Calculated properties

Calculations on an O atom (bonded to 2 In and 2 Ga; 2.67 Å from the defect) at an O vacancy holding two H (charge +2; as one H on metal and a hydroxyl; the missing O was bonded to 2 In and 2 Ga; nearest metals Ga at 1.8 Å, In at 2.0 Å, Ga at 2.4 Å, In at 2.6 Å and In at 3.7 Å) in amorphous InGaZnO4 cooled from the melt at 270 K/ps with r2SCAN meta-GGA (remark: such values missed their lab check; a learned potential made the glass) yield a ¹⁷O quadrupolar coupling constant C_Q of 4.41 MHz and a η_Q of 0.42.